{"formula": "francium lutetium selenide (FrLuSe₂)", "sg": "R3̄m, No. 166", "xc": "PBEsol", "volume [Å³ per atom]": 30.8}
{"formula": "ordered Sn₀.₃₇₅Ge₀.₆₂₅", "sg": "Cm, No. 8", "case": "+2% equibiaxial strain in (001)", "xc": "HSE06", "volume [Å³ per atom]": 28.0}
{"formula": "Zr₅Ru₃ intermetallic", "sg": "P4/mmm, No. 123", "case": "uniaxially strained by -2.25% along [110]", "xc": "CHGNet 0.3.0 (machine-learned potential)", "frequency of the lowest Γ-point optical mode (negative values denote imaginary frequencies) [cm-1]": 28.15}
{"formula": "carborundum", "sg": "Imm2, No. 44", "case": "-1.5% equibiaxial strain in (001)", "observed": "unstrained SiC (cubic, F-43m): smallest direct gap = 6.0 eV (300 K)", "xc": "SCAN0", "calculated minimum direct band gap [eV]": 3.462}